formula	space group	case	functional	remark	result
adsorbate-free Au(111) surface	-	ordered monolayer of the sulfonic acid C8H18O3S (R-SO3H → RSO3* + ½ H2, R = octyl), 3.92 molecules per nm², 2 per cell	rev-vdW-DF2	without the herringbone reconstruction	number of gauche bonds in the tails 0 per cell; mean number of bonds to the surface 2 per molecule; mean bond length from the molecule's O to the surface's Au 2.30 Å
bare CoSi2(111), ending in a Si-Co-Si trilayer	-	ordered monolayer of the amine C8H19N (R-NH2 → RNH2*, R = octyl), 3.28 molecules per nm², 2 per cell	rev-vdW-DF2	this kind of calculation missed its lab check; such changes were mostly too negative	change in work function on coating -2.77 eV
the gas-phase dissociation Mo(C2Me2)(CO)5 → Mo(CO)5 + MeC≡CMe	-	C2Me2: 2-butyne	r2SCAN-D4//ωB97X-D3(BJ)	not checked against measurements	bond dissociation energy at 0 K 1.13 eV
amorphous In-Zn oxide (In:Zn = 5:1)	-	In atom (bonded to 6 O; to 7 O without the defect; 2.91 Å from the defect) at interstitial H (charge +1; as a hydroxyl; nearest metals Zn at 2.5 Å, In at 2.6 Å, In at 2.7 Å, In at 2.9 Å and In at 3.1 Å)	r2SCAN meta-GGA	not checked against measurements; a learned potential made the glass; without the cell's charged background, about 0.2 eV higher per unit of positive charge; with the core hole its sign may differ	initial-state In 1s binding-energy shift (relative to its element's mean in the defect-free film) 0.16 eV; initial-state In 1s binding-energy shift (relative to the same atom without the defect) -0.09 eV
hydroxylated wurtzite ZnO(10-10), with 3.0 terminal OH, 3.0 bridging OH and 3.0 H2O per nm²	-	N atom (in C8H24N4Ta; bonded to 2 C and Ta; one of 4 alike) of the adsorbed product of the step O-H* + Ta(NMe2)5 → O-Ta(NMe2)4* + HNMe2, coverage 0.75 per nm²	PBEsol ΔSCF on r2SCAN+rVV10 geometries	its lab check passed, but had no case like this; the product may have lower forms	core-level N 1s binding energy (from the vacuum level of the adsorbate-free surface, calibrated to one measured line) 402.32 eV
the reaction O3* → O2* + O* on Rh(211) precovered with 1.7 (MeCp) per nm²	-	1.78 nm² cell	optB88-vdW//rev-vdW-DF2	the same calculation in rev-vdW-DF2 missed its lab check on clean surfaces' barriers; an adsorbed state may be short-lived; it may split as it lands; the layer has a lower arrangement that the search missed; no saddle was found on the path	energy of the proposed path's top above the adsorbed reactant 0.07 eV
theta-aluminum oxide	-	substitutional Hf on the Al site adjacent to substitutional Si on the Al site, charge -1, spin 1/2, on the Al site with 4 O at a mean 1.77 Å and the Al site with 6 O at a mean 1.93 Å, about Cs symmetry, nucleus: Hf with 6 O at 2.03 to 2.35 Å, part of the defect and with the most spin	r2SCAN on HSE06 geometries	hardly checked against measurements for such a metal; the orbital term is left out, and may be large; the isotropic part lacks core polarization	isotropic ¹⁷⁷Hf hyperfine coupling a 52.2 MHz; axial ¹⁷⁷Hf hyperfine coupling b (A∥ = a + 2b) 10.5 MHz
Zn at the coincidence interface of Rh(111) with N-terminated WC-type TaN(0001)	-	one solute atom per 1.00 nm², matched at 16:13 surface cells, rotated by 13.9°, TaN strained by 1.5% and 1.5%	DFT (PBEsol)	not checked against measurements; an idealized interface, with no sites tried inside the TaN	segregation energy from a substitutional site in bulk Rh (negative if bound) (most stable site) -0.48 eV
Ti2N	P42/mnm	dissolved Ca, rich limits set by the pure elements or spontaneous vacancies, ignoring other compounds	PBEsol on r2SCAN geometries	the same calculation in r2SCAN missed its lab check	equilibrium activation energy of diffusion by Ti vacancies, from its most stable site (Ti-rich) 6.16 eV; equilibrium activation energy of diffusion by Ti vacancies, from its most stable site (N-rich) 3.95 eV
single O vacancy in the near-interface region of an amorphous SiO2/(-201)-oriented β-Ga2O3 structure	-	1.0 Å into the β-Ga2O3 from interface 1, at a site bonded to 3 Ga + 1 Si	TASK	one site in one model; shallow levels aren't counted	stable charge with the Fermi level at the VBM of β-Ga2O3 2 e; stable charge with the Fermi level at the CBM of β-Ga2O3 0.00 e
chlorinated monoclinic HfO2(-111), with 2.3 terminal Cl and 6.9 bridging Cl per nm²	-	recoil ejection of Cl from the surface, kick 50° from the outward normal at a random open azimuth to the Cl atom, which has 1 Cl-Hf bond to the surface and is outermost, 1.31 nm² cell at 0 K	HSE06 on r2SCAN geometries	not checked against measurements	frozen-atom removal energy (to take neutral Cl far away with every atom frozen) 5.23 eV
an N vacancy near the interface of Al2O3 on GaN(0001)	-	1.5 Å into the GaN from interface 1, the Ga face, (0001), of GaN against Al2O3	HSE06 hybrid DFT	one site in one model; a metastable level; the defect moves or rebonds away from this site; includes a wider rearrangement of the stack; this method missed its lab check	transition level above valence band of GaN (+3/+2) 2.50 eV
zinc blende ZnO with Li on 4.17% of the cation sites and Al on 4.17% of the cation sites	-	stress-free, one quasi-random Zn44Li2Al2O48 cell	r2SCAN+rVV10	-	effective coordination number of Zn 4.0; mean bond length of Zn 1.963 Å; effective coordination number of Al 4.0; mean bond length of Al 1.782 Å; effective coordination number of Li 3.9; mean bond length of Li 1.950 Å
fluorinated anatase TiO2(101), with 5.2 terminal F and 5.2 bridging F per nm², after adsorbing 6.9 HF per nm²	-	1.16 nm² cell	r2SCAN+rVV10	a rebuilt layer, which a real surface needn't reach; from a provisional projection	mean F-Ti ICOHP (added F bonded to 1 Ti) -5.85 eV; mean F-Ti bond order ICOBI (added F bonded to 1 Ti) 0.87
Ge(111) with 1 ML on-top Cl (one per top Ge) and 2.4 O/nm² adsorbed	-	reaction 1/2 O2(g) → O(surface), 1.25 nm² cell	r2SCAN+rVV10	this method missed its lab check on metals; a rebuilt layer, which a real surface needn't reach	mean reaction energy (from zero up to this coverage) -1.98 eV; mean reaction energy (from 1.6 per nm² up to this coverage) -2.15 eV
reactant adduct in the vapor-phase ligand-exchange step W(CH3)2F4 + Al(CH3)3 → W(CH3)3F3 + Al(CH3)2F	-	singlet	r2SCAN-D4//ωB97X-D3(BJ)	not checked against measurements	enthalpy at 298 K relative to the separated reactants -52.8 kJ/mol